{"formula": "alpha-sodium aluminate", "xc": "r2SCAN meta-GGA", "cell volume per atom [A^3/atom]": 9}
{"formula": "ordered Sr0.2Ca0.8O", "sg": "C2/m, monoclinic", "xc": "r2SCAN0", "static dielectric constant ε0": 14}
{"formula": "(101) t-hafnium oxide surface", "xc": "r2SCAN meta-GGA", "IP [eV]": 7.3}
{"formula": "Ti5FeCo6", "sg": "Immm, orthorhombic", "xc": "r2SCAN meta-GGA", "cell volume per atom [A^3/atom]": 13}
{"formula": "Ba8V7O22", "sg": "R-3m, rhombohedral", "xc": "r2SCAN meta-GGA", "magnetization M [μ_B/atom]": 0.0}
{"formula": "Cu2Ta4O11", "sg": "C2/c, monoclinic", "xc": "r2SCAN's bands fitted to HSE06's (with spin-orbit coupling)", "HSE06+SOC band gap of the bands used [eV]": 2.47}
{"formula": "Cu3MgAs4O14", "sg": "P1, triclinic", "xc": "r2SCAN+U", "elastic shear modulus [GPa]": 40, "E-modulus [GPa]": 102}
{"formula": "Sc4In2O9", "sg": "P-1, triclinic", "case": "gap: G0W0", "xc": "the Bethe-Salpeter equation (on r2SCAN's bands, from G0W0's gap)", "computed lowest dipole-allowed excitonic transition energy (using the G_0W_0 gap) [eV]": 5.21}
{"formula": "Ag2CdGeTe4", "sg": "I-4", "xc": "HSE06 hybrid DFT", "smallest HSE06 direct gap between the first and second conduction bands near the band edge (up to 5 eV) [eV]": 1.48}
{"formula": "Rh4Zn3Sn", "sg": "P4/mmm, tetragonal", "xc": "r2SCAN meta-GGA", "elastic shear modulus [GPa]": 87, "E-modulus [GPa]": 227}
{"formula": "In4S3", "sg": "Pnnm", "case": "temperature: 600, carriers: holes, doping: 19", "xc": "phonons at Γ and the response to a field (r2SCAN+rVV10)", "ε_static as supplied to AMSET": 24.9, "effective polar optical phonon energy [meV]": 21}
{"formula": "sodium zinc arsenate (NaZnAsO4)", "sg": "P63, hexagonal", "xc": "r2SCANh", "clamped-ion dielectric permittivity ε(∞)": 2.71, "lowest zone-center optical phonon frequency [cm^-1]": 45, "highest phonon frequency at Γ with the non-analytical term correction [cm^-1]": 915}
{"formula": "SrTa4O6", "sg": "P4/mmm, tetragonal", "xc": "r2SCAN meta-GGA", "bulk modulus B [GPa]": 222}
{"formula": "Ti2V2C3", "sg": "R-3m", "xc": "r2SCAN meta-GGA", "ρ_calc [g/cm^3]": 5.29, "E_coh [eV per atom]": 6.74, "DOS at EF [per eV per atom]": 0.271}
{"formula": "UCo2Ga", "sg": "P63/mmc, hexagonal", "xc": "r2SCAN meta-GGA", "magnetization M [μ_B/atom]": 0.1}
{"formula": "N-niobium pentoxide", "xc": "a calculation of effective masses (r2SCAN on HSE06's structure, without spin-orbit coupling)", "remark": "or more", "mh* along the heaviest direction [m_0]": 50}
{"formula": "Y2MgGa2", "sg": "P4/mbm", "case": "(100) surface", "xc": "DFT (PBEsol)", "surface energy [J/m^2]": 1.4}
{"formula": "NaSi2N3", "sg": "Cmc21, orthorhombic", "xc": "Boltzmann equation in r2SCAN", "fractional contribution of intermode tunnelling to κph at T = 300 K from the phonon Boltzmann equation in r2SCAN [%]": 0.98, "anisotropy factor κ_lat(max)/κ_lat(min) at T = 300 K from the BTE with the r2SCAN meta-GGA": 1.24, "lattice contribution to the thermal conductivity along the least conducting axis at 300 K, calculated by solving the BTE with the r²SCAN functional [W/m·K]": 34.16, "r2SCAN Boltzmann-equation mean phonon linewidth relative to frequency at 300 K [%]": 0.60, "average κL (r2SCAN, 300 K) [W/m·K]": 38.8}
{"formula": "lanthanum oxyselenide (La2O2Se)", "sg": "P-3m1, trigonal", "case": "temperature: 300", "xc": "r2SCAN meta-GGA", "lattice thermal conductivity along the most conductive direction at 300 K (BTE, r2SCAN) [W/m·K]": 10.62, "lattice contribution to the thermal conductivity at 300 K (directional average, single isotope per element, r2SCAN + BTE) [W/m·K]": 10.08, "four-phonon contribution to the total scattering rate of heat-carrying phonons at 300 K (BTE, r2SCAN) [%]": 4.9, "phonon mean free path at which the normalized cumulative κL reaches 0.5 (BTE with r2SCAN, T = 300 K) [nm]": 41.7, "lattice thermal conductivity along the a axis at 300 K from the Boltzmann transport equation with r2SCAN [W/m·K]": 10.62, "phonon thermal conductivity along b at 300 K from r²SCAN Boltzmann transport calculations [W/m·K]": 10.62}
{"formula": "Zr3SiO8", "sg": "I-42m, tetragonal", "xc": "r2SCAN, harmonic", "frequency of the lowest-lying optic mode at the Brillouin-zone centre (r²SCAN, imaginary taken as negative) [cm^-1]": 131, "r2SCAN frequency of the highest-lying Γ phonon before the LO-TO correction [cm^-1]": 847, "lowest r2SCAN vibrational frequency among modes that double the unit cell (negative for an imaginary mode) [cm^-1]": 25, "phonon ω_min (r2SCAN, negative if imaginary, else 0) [cm^-1]": 0, "upper limit of the r2SCAN phonon spectrum [cm^-1]": 927, "phonon DOS centroid (r2SCAN) [cm^-1]": 423}
{"formula": "HfGe2O6", "sg": "C2/c, monoclinic", "xc": "the Bethe-Salpeter equation (on r2SCAN's bands)", "BSE binding energy of the lowest singlet exciton [eV]": 0.884, "ΔEST [meV]": 334.2, "lowest bright exciton oscillator strength for optimally polarised light [per nm³]": 2.2, "first bright exciton's total oscillator strength [per nm³]": 0.73, "energy difference ΔE between the first non-dark singlet state and the lowest singlet state [meV]": 0.000, "E(first bright exciton) − E(S1) [meV]": 386}
{"formula": "ordered Mg0.25Cd0.5Zn0.25Te", "sg": "I-4, tetragonal", "xc": "HSE06 hybrid DFT", "lattice thermal conductivity κa at 300 K (Boltzmann transport, HSE06 hybrid functional) [W/m·K]": 5.51, "bb component of the lattice thermal conductivity tensor at 300 K (BTE with HSE06 force constants) [W/m·K]": 5.51, "phonon thermal conductivity along c at 300 K from Boltzmann transport calculations with the HSE06 hybrid functional [W/m·K]": 5.26, "thermal-conductivity-weighted median phonon mean free path at 300 K from HSE06 BTE calculations [nm]": 187.4, "κL,avg (300 K, isotopically pure, BTE, HSE06) [W/m·K]": 5.52, "4ph share of the total scattering rate of heat-carrying phonons at 300 K (HSE06 phonon BTE) [%]": 16.6}
{"formula": "GaSI", "sg": "Pca21", "xc": "a fit to the RPA's screening (on r2SCAN's bands)", "inverse screening length [Å⁻¹]": 1.18}
{"formula": "ScV2Al4", "sg": "I4/mmm, tetragonal", "xc": "r2SCAN meta-GGA", "maximum on-site magnetic moment [μ_B]": 1.57, "μ0M [T]": 0.00, "modulus of the electron spin polarization P(EF) [%]": 0.00, "min(E_non-FM) − EFM [meV per magnetic atom]": -133}
{"formula": "Ca3Ni4As4", "sg": "Immm, orthorhombic", "xc": "r2SCAN meta-GGA", "ΔEf [eV per atom]": -0.8}
{"formula": "Hf3CS3", "sg": "R3m, rhombohedral", "xc": "Meep, on r2SCAN", "wire-grid polarisation extinction ratio for 365 nm light [dB]": 19.2, "wire-grid polarizer transmittance at 365 nm [%]": 68}
{"formula": "HfNi4Pd", "sg": "F-43m, cubic", "xc": "r2SCAN meta-GGA", "maximum on-site magnetic moment [μ_B]": 0.36, "μ0M [T]": 0.18, "modulus of the electron spin polarization P(EF) [%]": 55, "min(E_non-FM) − EFM [meV per magnetic atom]": 4}
{"formula": "CuCrTiS4", "sg": "Imma, orthorhombic", "xc": "r2SCAN meta-GGA", "cell volume per atom [A^3/atom]": 18}
{"formula": "AuGe2", "sg": "Pnnm, orthorhombic", "xc": "r2SCAN meta-GGA", "transport spin polarization (negative if minority spins dominate) [%]": 0.00, "minimum directional plasma frequency [eV]": 3.82, "ωp (maximum over directions) [eV]": 6.72, "ρλ figure of merit [10⁻¹⁶ Ω m²]": 15.6, "best-axis resistivity scaling figure of merit ρ0 × λ [10⁻¹⁶ Ω m²]": 11.1, "resistivity × electron MFP, worst axis [10⁻¹⁶ Ω m²]": 34.7}
{"formula": "Li5Sr2Al5", "sg": "P-6m2, hexagonal", "case": "spin-orbit: if heavy", "xc": "r2SCAN meta-GGA", "ω_log (r2SCAN, with any SOC correction) [meV]": 18.8, "λ⟨ω²⟩ (r2SCAN, with any SOC correction) [meV²]": 169}
{"formula": "SmMn6Sn4Ge2", "sg": "P6/mmm, hexagonal", "case": "j: 0.6, double counting: fixed, bands: r2scan, kelvin: 600", "xc": "r2SCAN+DMFT at 600 K with J = 0.6 eV and a fixed double counting", "change in resistivity ρ on lowering the assumed scattering rate from Γ to Γ/10 [%]": 2, "paramagnetic-state power factor at 600 K from dynamical mean-field theory [μW/(cm K²)]": 0.2, "electronic contribution to the thermal conductivity of the paramagnetic phase at 600 K (DMFT) [W/m·K]": 6.5}
{"formula": "AgCuIn2Se4", "sg": "I-4", "xc": "r2SCAN+rVV10", "ρ_calc [g/cm^3]": 5.76, "energy above the lowest-energy combination of other phases [meV/atom]": 4, "E_coh [eV per atom]": 3.44}